Computed values

We ran transition-state theory on HSE06-D3(BJ)//r2SCAN+rVV10 on the reaction [C4H12NSi]* + Ru(tmm)(CO)3 → [C4H12NSi]Ru(tmm)(CO)2* + CO (Ru(tmm)(CO)3 = tricarbonyl(trimethylenemethane)ruthenium) at a full inhibitor layer of bis(dimethylamino)dimethylsilane (bound by SiMe2(NMe2)2 + H* → SiC4H12N* + C2H7N; 2.0 per nm²), less one molecule per cell, on β-Si3N4(0001) with 6.0 OH/nm² and 6.0 NH/nm² (1.50 nm² periodic slab, gas held at 10 Pa) (remark: not checked against measurements; an unconfirmed saddle; the slab has a lower form; with estimated vibrations) and found that its log10 of the rate constant of the reaction from the adsorbed state in s⁻¹ (250 °C) is -11.7.
We ran r2SCAN+rVV10 on the reaction O-SiMe2(NMe2)* + H2O → O-SiMe2(OH)* + HNMe2 (co-reactant's ligand exchange; following O-H* + SiMe2(NMe2)2 → O-SiMe2(NMe2)* + HNMe2; the grafted Si is bonded to one O of the surface) on amorphous SiO2 with 4.1 OH per nm² (1.45 nm² cell) (remark: one patch of a glass that a learned potential made) and found that its length of the new Si-O bond in the product is 1.67 Å and its length of the new H-O bond in the product is 0.99 Å.
When the reaction Ru(C2H5)Cp(CO)2* → Ru(cyclo[CCHCHCHCH])(C2H5)(CO)2* + H* on Ru(0001) precovered with 1.3 (Cp) per nm² (slab cell with a surface area of 1.59 nm²) is calculated with optB88-vdW//rev-vdW-DF2 (remark: the same calculation in rev-vdW-DF2 missed its lab check on clean surfaces' barriers), the activation barrier from the adsorbed reactant is 0.33 eV, the energy of the transition state relative to the gas-phase reactant is -2.37 eV and the energy of the transition state less that on the clean surface, both relative to the gas is -0.03 eV.
When an In atom (bonded to 5 O; 2.72 Å from the defect) at an O vacancy (charge +2; the missing O was bonded to 1 In, 1 Ga and 1 Zn; nearest metals Zn at 2.2 Å, Ga at 2.5 Å, In at 2.7 Å, Ga at 3.2 Å and In at 3.4 Å) in a-InGaZnO4 (cooling rate 3 K/ps) is calculated with r2SCAN meta-GGA (remark: such values missed their lab check, which had only other elements; a learned potential made the glass), the quadrupole coupling C_Q of ¹¹⁵In is -460 MHz and the field-gradient asymmetry η is 0.30.
When the dissociation of SiH4* into SiH3* and H* on the Si-terminated C54 TiSi2(111) surface precovered with 17.6 Ti atoms/nm² (slab cell with a surface area of 1.36 nm²) is calculated with harmonic transition-state theory on rev-vdW-DF2 (remark: this method missed its lab check on clean surfaces' barriers; the program warned about an electronic state; the saddle is mainly another motion than the bond's breaking), the log10 of the reaction probability per collision from the gas (300 °C) is 0.0.
When an O atom (bonded to 2 Si at 1.63 to 1.64 Å with an angle of 141°; 1.6 Å from the defect's centre; 0.5 Å into the Si from the interface) at a Si vacancy (charge +1; spin moment 1 μB; 1.0 Å into the Si from the interface) in a stack of SiO2 on Si(110) is calculated with r2SCAN ΔSCF on HSE06 geometries (remark: atoms' shifts narrowly missed their lab check; one small model of the interface; the mean of any spin-split line; atoms move off their sites), the core-level O 1s binding-energy shift (relative to the same atom without the defect) is 0.86 eV.
We ran B2GP-PLYP-D3(BJ)//ωB97X-D3(BJ) on the gas-phase dissociative ionization e⁻ + ZrCp2Me → ZrCpMe⁺ + Cp + 2 e⁻ (remark: not checked against measurements) and found that its thermochemical threshold energy at 0 K is 10.64 eV.
When [CeCl(H2O)7]²⁺ in aqueous solution (dodecahedral, doublet) is calculated with B3LYP-D4/C-PCM with no outer waters, the highest harmonic wavenumber is 3837 cm-1.